{"formula": "free pair of neutral boron and tin atoms", "case": "lowest state found, V(r)/(Z_1Z_2e²/4πε_0r)", "xc": "scalar-relativistic r2SCAN", "remark": "not checked against measurements", "screening function (0.125 Å apart)": 0.394, "screening function (0.15 Å apart)": 0.345, "screening function (0.2 Å apart)": 0.271, "screening function (0.25 Å apart)": 0.213, "screening function (0.3 Å apart)": 0.168, "screening function (0.35 Å apart)": 0.135}
{"formula": "free pair of neutral vanadium and tungsten atoms", "case": "lowest state found, V(r)/(Z_1Z_2e²/4πε_0r)", "xc": "scalar-relativistic r2SCAN", "remark": "not checked against measurements", "screening function (0.3 Å apart)": 0.116, "screening function (0.35 Å apart)": 0.0902, "screening function (0.4 Å apart)": 0.0702, "screening function (0.45 Å apart)": 0.0550, "screening function (0.5 Å apart)": 0.0437, "screening function (0.6 Å apart)": 0.0284}
{"formula": "an isolated pair of neutral Mg and Xe atoms", "case": "lowest electronic state found, the interaction energy over the bare nuclei's repulsion", "xc": "scalar-relativistic r2SCAN", "remark": "not checked against measurements", "screening function (0.5 Å apart)": 0.0661, "screening function (0.6 Å apart)": 0.0473, "screening function (0.7 Å apart)": 0.0343, "screening function (0.8 Å apart)": 0.0244, "screening function (0.9 Å apart)": 0.0176, "screening function (1 Å apart)": 0.0130}
{"formula": "free pair of neutral neon and zirconium atoms", "case": "lowest state found, V(r)/(Z_1Z_2e²/4πε_0r)", "xc": "scalar-relativistic r2SCAN", "remark": "not checked against measurements; r2SCAN's free Zr atom has a configuration that isn't the lowest in CCSD(T)", "screening function (1.4 Å apart)": 0.00320, "screening function (1.5 Å apart)": 0.00228, "screening function (1.6 Å apart)": 0.00161, "screening function (1.8 Å apart)": 0.000779, "screening function (2 Å apart)": 0.000379, "screening function (2.2 Å apart)": 0.000173}
{"formula": "an isolated pair of neutral Co and Sr atoms", "case": "lowest electronic state found, the interaction energy over the bare nuclei's repulsion", "xc": "scalar-relativistic r2SCAN", "remark": "not checked against measurements; r2SCAN's free Co atom has a configuration that isn't the lowest in CCSD(T)", "screening function (1.5 Å apart)": 0.000702, "screening function (1.6 Å apart)": 0.000396, "screening function (1.8 Å apart)": 0.000114, "screening function (2 Å apart)": -5.9e-05, "screening function (2.2 Å apart)": -0.000124}
{"formula": "free pair of neutral aluminum and indium atoms", "case": "lowest state found, V(r)/(Z_1Z_2e²/4πε_0r)", "xc": "scalar-relativistic r2SCAN", "remark": "not checked against measurements", "screening function (0.2 Å apart)": 0.247, "screening function (0.25 Å apart)": 0.190, "screening function (0.3 Å apart)": 0.151, "screening function (0.35 Å apart)": 0.123, "screening function (0.4 Å apart)": 0.0993, "screening function (0.45 Å apart)": 0.0802}
{"formula": "an isolated pair of neutral Cd and Lu atoms", "case": "lowest electronic state found, the interaction energy over the bare nuclei's repulsion", "xc": "scalar-relativistic r2SCAN", "remark": "not checked against measurements", "screening function (0.4 Å apart)": 0.0624, "screening function (0.45 Å apart)": 0.0485, "screening function (0.5 Å apart)": 0.0379, "screening function (0.6 Å apart)": 0.0243, "screening function (0.7 Å apart)": 0.0162, "screening function (0.8 Å apart)": 0.0108}
{"formula": "free pair of neutral hydrogen and calcium atoms", "case": "lowest state found, V(r)/(Z_1Z_2e²/4πε_0r)", "xc": "scalar-relativistic r2SCAN", "remark": "not checked against measurements", "screening function (0.6 Å apart)": 0.0878, "screening function (0.7 Å apart)": 0.0639, "screening function (0.8 Å apart)": 0.0472, "screening function (0.9 Å apart)": 0.0348, "screening function (1 Å apart)": 0.0249, "screening function (1.1 Å apart)": 0.0167}
{"formula": "an isolated pair of neutral As and Pd atoms", "case": "lowest electronic state found, the interaction energy over the bare nuclei's repulsion", "xc": "scalar-relativistic r2SCAN", "remark": "not checked against measurements", "screening function (2.2 Å apart)": -0.000233}
{"formula": "an isolated pair of neutral H and Ne atoms", "case": "lowest electronic state found, the interaction energy over the bare nuclei's repulsion", "xc": "scalar-relativistic r2SCAN", "remark": "not checked against measurements", "screening function (0.05 Å apart)": 0.742, "screening function (0.07 Å apart)": 0.671, "screening function (0.1 Å apart)": 0.585, "screening function (0.125 Å apart)": 0.524, "screening function (0.15 Å apart)": 0.469, "screening function (0.2 Å apart)": 0.372}
{"formula": "an isolated pair of neutral P and Cs atoms", "case": "lowest electronic state found, the interaction energy over the bare nuclei's repulsion", "xc": "scalar-relativistic r2SCAN", "remark": "not checked against measurements", "screening function (1.2 Å apart)": 0.00780, "screening function (1.3 Å apart)": 0.00575, "screening function (1.4 Å apart)": 0.00415, "screening function (1.5 Å apart)": 0.00294, "screening function (1.6 Å apart)": 0.00205, "screening function (1.8 Å apart)": 0.000946}
{"formula": "an isolated pair of neutral Cu and Bi atoms", "case": "lowest electronic state found, the interaction energy over the bare nuclei's repulsion", "xc": "scalar-relativistic r2SCAN", "remark": "not checked against measurements; lacks spin-orbit coupling, which matters here", "screening function (1.8 Å apart)": 0.000161, "screening function (2 Å apart)": -2.06e-05, "screening function (2.2 Å apart)": -0.000106}
{"formula": "free pair of neutral zinc and strontium atoms", "case": "lowest state found, V(r)/(Z_1Z_2e²/4πε_0r)", "xc": "scalar-relativistic r2SCAN", "remark": "not checked against measurements", "screening function (3.25 Å apart)": -5.18e-06, "screening function (3.5 Å apart)": -2.13e-05}
{"formula": "free pair of neutral iron and copper atoms", "case": "lowest state found, V(r)/(Z_1Z_2e²/4πε_0r)", "xc": "scalar-relativistic r2SCAN", "remark": "not checked against measurements", "screening function (0.6 Å apart)": 0.0340, "screening function (0.7 Å apart)": 0.0223, "screening function (0.8 Å apart)": 0.0152, "screening function (0.9 Å apart)": 0.0104, "screening function (1 Å apart)": 0.00701, "screening function (1.1 Å apart)": 0.00469}
{"formula": "free pair of neutral argon and cesium atoms", "case": "lowest state found, V(r)/(Z_1Z_2e²/4πε_0r)", "xc": "scalar-relativistic r2SCAN", "remark": "not checked against measurements", "screening function (0.6 Å apart)": 0.0423, "screening function (0.7 Å apart)": 0.0300, "screening function (0.8 Å apart)": 0.0224, "screening function (0.9 Å apart)": 0.0172, "screening function (1 Å apart)": 0.0134, "screening function (1.1 Å apart)": 0.0104}
{"formula": "free pair of neutral magnesium and nickel atoms", "case": "lowest state found, V(r)/(Z_1Z_2e²/4πε_0r)", "xc": "scalar-relativistic r2SCAN", "remark": "not checked against measurements", "screening function (0.45 Å apart)": 0.0839, "screening function (0.5 Å apart)": 0.0685, "screening function (0.6 Å apart)": 0.0472, "screening function (0.7 Å apart)": 0.0334, "screening function (0.8 Å apart)": 0.0233, "screening function (0.9 Å apart)": 0.0158}